[DFT-HSE06] monoclinic HfO2, oxygen-site tellurium (Te_O), most favourable atomic arrangement for each defect charge (remark: not checked against measurements): P_min (q = 0), lowest principal value of the elastic dipole tensor P_ij (P > 0 for expansion) = 6.1 eV, intermediate eigenvalue of the elastic dipole tensor in charge state 0 (positive for lattice expansion) = 19.1 eV, largest eigenvalue of the defect force-dipole tensor at charge 0 (positive when the defect expands the lattice) = 41.3 eV
[ωB97M-V//ωB97X-D3(BJ)] abstraction reaction NbF5 + SiH3 → NbF4 + SiH3F in the gas phase (remark: this method missed its lab check on transition metals' reaction enthalpies): heat of reaction ΔH at 298 K = -124.2 kJ/mol, ΔG of reaction at 100 °C and 1 bar = -129.8 kJ/mol, ΔG of reaction at 200 °C and 1 bar = -131.2 kJ/mol, ΔG of reaction at 300 °C and 1 bar = -132.6 kJ/mol, ΔG of reaction at 400 °C and 1 bar = -134.0 kJ/mol
[r2SCAN+rVV10] AlN(10-10), with one OH on each top Al and one H on each top N, after adsorbing 8.6 HF per nm², lateral cell area of 0.93 nm² (remark: a rebuilt layer, which a real surface needn't reach; from a provisional projection; the starting surface has a lower form): mean H-N ICOHP for added hydrogen bonded to 1 N = -9.06 eV, mean H-N bond order (ICOBI) for added H bonded to 1 N = 0.87
[B2GP-PLYP-D3(BJ)//ωB97X-D3(BJ)] gaseous Ge(OMe), name: methoxogermanium (remark: not checked against measurements): vertical IE = 6.83 eV, adiabatic ionization energy = 6.40 eV, vertical EA = 0.44 eV, AEA = 0.62 eV, vertical photodetachment energy of the anion = 0.75 eV
[PBE0-D3(BJ)//ωB97X-D3(BJ)] gaseous Sb(SiH3)2⁺, singlet, cation of: bis(silyl)antimony: electronic energy difference (triplet minus singlet) = 0.17 eV
[rev-vdW-DF2] *AlF3 → *AlF2 + *F over Ru(0001) (remark: this method puts whole depositions too far uphill): reaction energy for separately adsorbed reactants and products = 0.88 eV
[B2GP-PLYP-D3(BJ)//ωB97X-D3(BJ)] polar dissociation of an isolated PtOF2 molecule to PtF2⁺ and O⁻ by electron impact (remark: not checked against measurements): E_th (thermochemical, 0 K) = 12.50 eV
[optB88-vdW//r2SCAN+rVV10] clean TiN(100), reaction Ru(EtCp)2 → C14H17Ru* + H* (by C-H scission, on the surface's metal atoms; Ru(EtCp)2 = bis(ethylcyclopentadienyl)ruthenium) at a full inhibitor layer of butylamine (bound by BuNH2 → C4H10N* + ½ H2; 5.6 per nm²), lateral cell area: 1.78 nm² (remark: not checked against measurements; other bonds change too): energy of the adsorbed products relative to the separated reactants = 1.88 eV
[r2SCAN+rVV10//rev-vdW-DF2] SiH(CH3)2* dissociation into SiHCH3* and CH3* on W(110) (remark: the same calculation in rev-vdW-DF2 missed its lab check): intrinsic activation energy of the surface step, from the adsorbed reactant = 0.29 eV
[PBE0-D3(BJ)//ωB97X-D3(BJ)] gas-phase dissociative electron attachment e⁻ + ZrCl2(OiPr) → ZrCl2⁻ + OiPr (remark: not checked against measurements): E_th (thermochemical, 0 K) = 3.92 eV
[CCSD(T)//ωB97X-D3(BJ)] F-loss channel forming CF3CFCl⁻ in DEA to gaseous C2F5Cl, parent molecule: chloropentafluoroethane (remark: not checked against measurements): E_th (thermochemical, 0 K) = 2.88 eV
[DFT-HSE06] interstitial H near the interface of nitrided SiO2 on 4H-SiC(11-20), 1.5 Å into the amorphous SiO2 from interface 2, bonded to 1 N at charge +1, bonded to 1 Si at charge -1 (remark: one site in one model; its depth differs with its charge): M_tot (spin) for charge state +1 = 0.00 μ_B, d_min of the H atom (bond to N, q = +1) = 1.026 Å, atomic charge of H in the intrinsic atomic orbital basis, charge state +1 = 0.34 e